Computed values

When a (110)-oriented film of Si2N2O (disilicon dinitride oxide) (≈9 Å thick, N → Sb substitution at the outermost N sites) is calculated with HSE06@PBE, the calculated smallest direct gap is 2.436 eV.
We ran PBE+D4 on the (010) surface of BiSbO4 (bismuth antimonate) in Cmmm, no. 65 (d_slab = 11.2 Å) and found that its calculated smallest direct gap is 1.105 eV.
We ran DFT-PBE on ordered Ge0.5Si0.5O2 in Pmn21, no. 31 and found that its calculated smallest direct gap is 2.578 eV.
We ran PBE+D3(BJ) on BiScSe2Te in R3m and found that its calculated smallest direct gap is 0.744 eV.